At the AM05 level, the (100) orthorhombic Cl3FRb2V surface (Immm) (10.5 Å film) (remark: not the ground state) shows a theoretical band gap of 0.00 eV.

According to HISS, the (11-20) surface of ZrTi2VN4 (R-3m) (4.5 Å film) has a theoretical band gap of 0.00 eV.

According to r²SCAN+SOC, the (001) surface of BaPdZn2 (Cmcm) (15.1 Å film) has a theoretical band gap of 0.00 eV.

At the HSE12+SOC level, the (110) tetragonal Cr2N2TiW surface (P4mm) (4.1 Å film) shows a theoretical band gap of 0.00 eV.

According to DFT (PBEsol), the (10-10) hexagonal Al3AuSi2Y3 surface (P-62m) (6.0 Å film) has a theoretical band gap of 0.00 eV.

At the HISS level, the (010) orthorhombic Co2Ge3RhSc3 surface (Amm2) (11.0 Å film) shows a theoretical band gap of 0.00 eV.

According to HSE12, the (100) surface of AgHg2BSe4 (I-4) (8.6 Å film) has a theoretical band gap of 1.67 eV.

According to r2SCAN meta-GGA, a (11-20)-oriented film of Al2CaPt (about 9 Å thick (on the ordered crystal's own axes), with Mg for the outermost Al) has a theoretical band gap of 0.00 eV.